ordered Sn0.2Si0.3Ge0.5 (Cm, No. 8), Bi_Sn (site 2 of 2), 1 of 6 replaced; MACE-MPA-0 (machine-learned potential); ΔE_sub 0.57 eV
hexagonal trilithium phosphide (P63/mmc, No. 194), Si_P, biaxial ε∥ = +2% on (0001), doping level 1/18; LDA (remark: doubtful: it includes the strain energy of another functional's geometry); ΔE_sub 2.62 eV
GaIn3N6Sc2 (P4mm, No. 99), Y_Sc (site 1 of 2), 1 of 8 replaced; PBEsol (remark: doubtful: it includes the strain energy of another functional's geometry); ΔE_sub 0.40 eV
ordered Hf0.25Zr0.25Ti0.5N (I-4m2, No. 119), vanadium at the Ti position (site 2 of 2), 1 of 8 replaced; r2SCAN (remark: doubtful: it includes the strain energy of another functional's geometry); ΔE_sub 1.71 eV
GaAlSbBi (R3m), Se substituting for Sb, 1 in 7; PBE (remark: doubtful); ΔE_sub -0.51 eV
BaAl2Si2O8 (P-3), Ga substituting for Si, 1 in 6; PBEsol; ΔE_sub 6.14 eV
Ga3AlN4 (P3m1), S substituting for N (site 3 of 4), 1 in 16; PBE; ΔE_sub 2.73 eV
CGeSi2 (P63mc, No. 186), N_C, 1 of 8 replaced; PBEsol (remark: doubtful: it includes the strain energy of another functional's geometry); ΔE_sub -0.31 eV
ordered Hg0.4Zn0.6S0.4Te0.6 (Cm, No. 8), Cu_Zn (site 1 of 3), 1 of 9 replaced; LDA (remark: doubtful: it includes the strain energy of another functional's geometry); ΔE_sub 0.93 eV
In3As2Sb (I-4m2), Te substituting for Sb, 1 in 5; PBE (remark: doubtful); ΔE_sub -0.40 eV
HgMg6Sn (P4/mmm, No. 123), As_Sn, 1 of 4 replaced; PW91 (remark: doubtful: it includes the strain energy of another functional's geometry); ΔE_sub -0.41 eV
Mg3Sc (Pm-3m, No. 221), Li_Mg, 1 of 24 replaced; PET-OMAD-S (machine-learned potential); ΔE_sub 0.40 eV